DFT results

* SnFeTi in Pnma, 119Sn Mössbauer effect: r2SCAN meta-GGA isomeric shift of Sn referred to CaSnO$_3$ or SnO$_2$ 1.55 mm/s, Mössbauer quadrupole splitting of tin -0.99 mm/s, EFG tensor eigenvalue V$_{zz}$ for Sn 11.9 ×10²¹ V/m², EFG asymmetry parameter η at the Sn site 0.15
* SnInPd$_2$Ba in P4/nmm, 119Sn Mössbauer effect: r2SCAN meta-GGA isomeric shift of Sn referred to CaSnO$_3$ or SnO$_2$ 1.89 mm/s, Mössbauer quadrupole splitting of tin 0.07 mm/s, EFG tensor eigenvalue V$_{zz}$ for Sn -0.82 ×10²¹ V/m², EFG asymmetry parameter η at the Sn site 0.00
* SnTlCaNa in F$\bar{4}$3m, 119Sn Mössbauer effect: r2SCAN meta-GGA isomeric shift of Sn referred to CaSnO$_3$ or SnO$_2$ 2.14 mm/s, Mössbauer quadrupole splitting of tin 0.00 mm/s
* Sn$_2$Pd$_7$SrP$_2$ in C2/m, 119Sn Mössbauer effect: r2SCAN meta-GGA isomeric shift of Sn referred to CaSnO$_3$ or SnO$_2$ 2.01 mm/s, Mössbauer quadrupole splitting of tin 1.26 mm/s, EFG tensor eigenvalue V$_{zz}$ for Sn -15.2 ×10²¹ V/m², EFG asymmetry parameter η at the Sn site 0.02
* SnNiTi in Pnma, 119Sn Mössbauer effect: r2SCAN meta-GGA isomeric shift of Sn referred to CaSnO$_3$ or SnO$_2$ 1.56 mm/s, Mössbauer quadrupole splitting of tin 0.36 mm/s, EFG tensor eigenvalue V$_{zz}$ for Sn -3.95 ×10²¹ V/m², EFG asymmetry parameter η at the Sn site 0.78
* SnAuAgLa in F$\bar{4}$3m, 119Sn Mössbauer effect: r2SCAN meta-GGA isomeric shift of Sn referred to CaSnO$_3$ or SnO$_2$ 2.06 mm/s, Mössbauer quadrupole splitting of tin 0.00 mm/s
* SnGa$_3$Zn$_3$ in P6$_3$/mmc, 119Sn Mössbauer effect: r2SCAN meta-GGA isomeric shift of Sn referred to CaSnO$_3$ or SnO$_2$ 2.52 mm/s, Mössbauer quadrupole splitting of tin 0.14 mm/s
* SnHgRb$_2$Te$_4$ in I$\bar{4}$2m, 119Sn Mössbauer effect: r²SCAN+rVV10 isomeric shift of Sn referred to CaSnO$_3$ or SnO$_2$ 1.84 mm/s, Mössbauer quadrupole splitting of tin 0.12 mm/s, EFG tensor eigenvalue V$_{zz}$ for Sn -1.48 ×10²¹ V/m², EFG asymmetry parameter η at the Sn site 0.00